Calculated properties

When Na impurity in zirconium disilicide (Cmcm) (rich limits set by the pure elements or spontaneous vacancies, ignoring other compounds) is calculated with RPBE on r2SCAN geometries (remark: the same calculation in r2SCAN missed its lab check), the equilibrium activation energy of diffusion by Si vacancies, from its most stable site (Zr-rich) is 1.11 eV and the equilibrium activation energy of diffusion by Si vacancies, from its most stable site (Si-rich) is 2.38 eV.